We ran r2SCAN+rVV10//rev-vdW-DF2 on the reaction Co(acac)2* → Co(acac)* + acac* on Si-terminated CoSi2(111) precovered with 6.1 Co per nm² (1.49 nm² cell, acac: acetylacetonate) (remark: the same calculation in rev-vdW-DF2 missed its lab check on clean surfaces' barriers; the barrier may be too high, as the path starts above the reactants' lowest state; may include the slab's own magnetism; may be bound too weakly, as this method favours another spin) and found that its transition-state energy relative to the gas-phase reactant is -2.82 eV and its TS energy shift, covered minus clean surface, gas-referenced is -1.19 eV.
When dissociation of adsorbed SiH3Cl into SiH3* and Cl* on Si-terminated MoSi2(112) (tetragonal phase) bearing 9.7 CO per nm² (periodic surface cell of 1.24 square nanometres) is calculated with RPBE//rev-vdW-DF2 (remark: the layer has a lower arrangement that the search missed; the surface itself rearranges; counts from the reactant's rearranged layer; the top may be too high, as its layer is in a higher form than the reactant's; may include a further rebuilding of the surface; only an estimate, as no saddle converged), the transition-state energy relative to the gas-phase reactant is 3.24 eV.
When the conversion of adsorbed Mo(acac)3 into adsorbed Mo(acac)2 plus adsorbed acac on Mo(110) covered beforehand with 8.0 CO per nm² (1.75 nm² cell, acac: acetylacetonate) is calculated with RPBE//rev-vdW-DF2 (remark: a lower path may have been missed; any barrier to entering the layer is left out), the transition-state energy relative to the gas-phase reactant is 3.26 eV.
We ran RPBE//rev-vdW-DF2 on Ru(acac)2(CO)2(ads) → Ru(CH3C(O)CHC(CH2)O)(acac)(CO)2(ads) + H(ads) on Si-precovered Ru(0001) (12.6 Si/nm²) (1.59 nm² cell, acac: acetylacetonate) (remark: the layer has a lower arrangement that the search missed; the search may have missed a lower arrangement of the layer; DFT didn't follow the whole path) and found that its transition-state energy relative to the gas-phase reactant is 2.54 eV.
We ran RPBE//rev-vdW-DF2 on Al(CH3)2Cl* → Al(CH3)2* + Cl* on Al/Ni-terminated NiAl(110) with 2.4 acac per nm² (1.64 nm² cell, acac: acetylacetonate) (remark: the saddle has no imaginary mode on a rigid slab) and found that its transition-state energy relative to the gas-phase reactant is 0.62 eV.
We ran optB88-vdW//rev-vdW-DF2 on Si3H8(ads) → SiH3SiH2(ads) + SiH3(ads) on Si-terminated TiSi2(111) (C54 phase) precovered with 4.4×10¹⁴ CH3CH(CH3)O per cm² (periodic surface cell of 1.36 square nanometres) (remark: the same calculation in rev-vdW-DF2 missed its lab check on clean surfaces' barriers; the layer has a lower arrangement that the search missed; the saddle has no imaginary mode on a rigid slab; the surface itself rearranges; counts from the reactant's rearranged layer; the top may be too high, as its layer is in a higher form than the reactant's; the search may have missed a lower arrangement of the layer) and found that its transition-state energy relative to the gas-phase reactant is 2.12 eV.
We ran optB88-vdW//rev-vdW-DF2 on the reaction Co(iPr-dad)2* → Co(iPr-dad)* + iPr-dad* on Co/Si-terminated CoSi(100) precovered with 3.8 I per nm² (1.56 nm² cell, iPr-dad: 1,4-diisopropyl-1,4-diazabutadiene) (remark: the same calculation in rev-vdW-DF2 missed its lab check on clean surfaces' barriers; the barrier may be too high, as the path starts above the reactants' lowest state; the search may have missed a lower arrangement of the layer; a lower path may have been missed; any barrier to entering the layer is left out; DFT didn't follow the whole path) and found that its transition-state energy relative to the gas-phase reactant is -1.09 eV.
When CH3CH2I* dissociation to CH3CHI* + H* on PF3/Ir(111) with 2.9 PF3 species/nm² (periodic surface cell of 1.03 square nanometres) is calculated with r2SCAN+rVV10//rev-vdW-DF2 (remark: the same calculation in rev-vdW-DF2 missed its lab check on clean surfaces' barriers; any barrier to entering the layer is left out; further bonds break past the saddle), the transition-state energy relative to the gas-phase reactant is -0.48 eV.